At the G0W0@r²SCAN + r²SCAN relaxation energies level, titanium at an interstitial site in t-ZrO2 (remark: a lower state may be missing; less sure for a partly filled d or f shell; a charge may not be stable; the host's gap may be too narrow; not converged with the cell's size; not checked against measurements) shows a transition level above valence band (+1/0) of 4.29 eV.
In experiments on Si (Fd-3m), the defect level below the conduction band is 0.32 eV (for Ba, donor) and the defect level above the valence band is 0.5 eV (for Ba, acceptor). According to DD-RSH-CAM, substitutional barium in diamond cubic Si (remark: not converged with the cell's size) has a transition level above valence band (+1/0) of 0.43 eV, a transition level below conduction band (+1/0) of 0.66 eV, a transition level above valence band (0/-1) of 0.75 eV and a transition level below conduction band (0/-1) of 0.34 eV.
According to r²SCAN with HSE06 band edges, interstitial Mo in wurtzite AlN [P63mc] (remark: a lower state may be missing; less sure for a partly filled d or f shell; the host's gap may be too narrow) has a transition level above valence band (+1/0) of 3.72 eV and a transition level below conduction band (+1/0) of 1.88 eV.
According to HSE06, a titanium substitutional on hafnium in monoclinic HfO2 [P21/c] (spin magnetic moments of 1 and 0 μB in charge states +1 and 0, respectively) (remark: the host itself traps this carrier about as well) has a transition level above valence band (+1/0) of 0.32 eV and a transition level below conduction band (+1/0) of 5.40 eV.
At the HISS level, substitutional mercury in C [Fd-3m] (spin magnetic moments of 1 and 0 μB in charge states -1 and -2, respectively) (remark: this method missed its lab check) shows a transition level above valence band (-1/-2) of 4.14 eV and a transition level below conduction band (-1/-2) of 1.87 eV.
According to r2SCAN, Cr on Si's site in β-Si3N4 [P63/m] (in its lowest form at each charge) (remark: not checked against measurements) has a transition level above valence band (0/-1) of 2.28 eV, a pressure coefficient of the transition level's height above the valence band (0/-1) of 17 meV/GPa and a pressure coefficient of the transition level's depth below the conduction band (0/-1) of -3 meV/GPa.
According to r²SCAN with HSE06 band edges, interstitial H in Si2ON2 [Cmc21] (remark: a lower state may be missing; the host's gap may be too narrow) has a transition level above valence band (+1/-1) of 3.81 eV and a transition level below conduction band (+1/-1) of 2.81 eV.
At the r²SCAN+rVV10 level, Bi adsorbed on free-standing monolayer 1T-PtS2 (remark: depends on the cell's size; such values missed their lab check) shows a transition level above valence band (+1/0) of 0.79 eV, a transition level below conduction band (+1/0) of 1.28 eV and a transition level relative to the vacuum level (+1/0) of -5.89 eV.